Calculated properties

With PBE, we obtain for m-ZrO₂ (-1.5% (001) biaxial strain) an energy relative to the unstrained structure of 6.480 meV atom⁻¹ and an average in-plane normal stress (+ tensile, − compressive) of -5.567 GPa.
Calculations on Hg₄MgSeTe₄ (I-4, #82) (+1.5% strain along the [110] axis, no transverse cell relaxation) with PBE yield a mean nearest-neighbour distance of 2.790 Å, a minimum first-shell distance around Mg of 2.826 Å and a longest center-to-vertex distance in the Mg coordination polyhedron of 2.833 Å.
With PBEsol, we obtain for Mg₂CdZnO₄ (P3m1, #156) (P3m1 ordering, 30% unlike pairs) a ΔE relative to the P3m1 ordered structure (40% unlike pairs) of 3.691 meV atom⁻¹.
With r2SCAN, we obtain for Li₂PdO₂ (Immm, #71) (remark: without LO-TO splitting) a highest optical phonon frequency at Γ of 623 cm-1.